DFT results

HSE06 predicts that Ru<sub>2</sub>YBP in Cmcm has an electronic DOS in a window of about ±0.4 eV centered on the Fermi energy of 0.375 states/eV per atom.
PBEsol predicts that In<sub>3</sub>RhMg<sub>12</sub> in P4/mmm has a ΔE<sub>f</sub> of -0.12 eV atom⁻¹.